Calculated properties

## MgLa2Y(100) surface (#119), 7.4 Å thick layer
vdW-DF-cx results
density of states within about 0.2 eV of the Fermi level: 1.526 states/eV per atom

## LaYSbO2(100) surface (#107), 9.8 Å thick layer
HSE12 results
density of states within about 0.2 eV of the Fermi level: 0.139 states/eV per atom

## MoPt3Pd3 (P63/m), (0001) surface, 6.7 Å film
optB88-vdW results
density of states within about 0.2 eV of the Fermi level: 0.829 states/eV per atom

## Au6CuSn12(11-20) surface (#148), 12.1 Å thick layer
r2SCAN+rVV10 results
density of states within about 0.2 eV of the Fermi level: 0.435 states/eV per atom